First-principles data

| Compound | Symmetry | Case | Functional | Remark | Result |
|---|---|---|---|---|---|
| CaCu2GeS4 (100) surface | I-42m, tetragonal | 14.5 Å thick | r2SCAN+rVV10 | - | ionization potential (IP) 5.15 eV |
| InPd7Sb2 (100) surface | I4/mmm, tetragonal | 4.0 Å thick | r2SCAN | - | N(E) within ~0.2 eV of EF 0.537 states/eV per atom |
| Al2CaO4 | P2_1/m, monoclinic | Fe dopant on an Al site (site 1 of 2), on 1 of 8 sublattice sites | mBJ | - | total spin moment ms of the cell 3 μ_B; maximum atom-resolved spin moment 2.736 μ_B |
| GeIn2La3 (10-10) surface | P-3m1, trigonal | 14.0 Å thick | r2SCAN | - | vacuum work function 3.05 eV |
| tetragonal CsO4Tc (001) surface | - | 7.0 Å thick | r2SCAN | - | ionization potential (IP) 7.51 eV |
| CaFeSn3 (100) surface | I4mm, tetragonal | 4.7 Å thick | HSE06 | - | calculated VBM–CBM gap 0.00 eV |
| Ti4AuIn3 | P4/mmm | (110) surface, 10.4 Å film | PBEsol | - | N(E) within ~0.2 eV of EF 1.193 states/eV per atom |
| MnS2O6F2 | P-3 | sheet, 1 layer | HISS | - | directionally averaged hole effective mass (harmonic mean) 2.556 m_0; maximum atom-resolved spin moment 4.500 μ_B |
| Ta3S4 | P63/m | - | PBEsol | - | cell volume per atom 18.6 Å3/atom |
| ordered Hf0.6Ti0.4N | I4/mmm, tetragonal | Sn dopant on a Hf site (site 2 of 2), on 1 of 15 sublattice sites | HSE06 | - | N(E) within ~0.4 eV of EF 0.299 states/eV per atom |
| AlGaLa2O6 | P2_1/c, monoclinic | - | HSE06 | - | electron effective mass 0.58 m_0 |
| AlPt2Ti | P4/mmm, tetragonal | - | r2SCAN+SOC | - | N(E) within ~0.2 eV of EF 0.666 states/eV per atom; mean carrier speed at the Fermi energy 3.546 10⁵ m/s |
| VW (110) surface | P4/nmm, tetragonal | 8.7 Å thick | PBEsol | - | vacuum work function 4.90 eV |
| Ba2SrMg | P4mm | (110) surface, 15.0 Å film | PBEsol | - | N(E) within ~0.2 eV of EF 1.449 states/eV per atom |
| HfO2 | C2/m | (010) surface, 11.8 Å film | TM | doubtful: it includes the strain energy of another functional's geometry | surface energy γ 1.68 J/m^2 |
| CaHgBr2 | R-3m | - | r2SCAN | - | cell volume per atom 42.0 Å3/atom |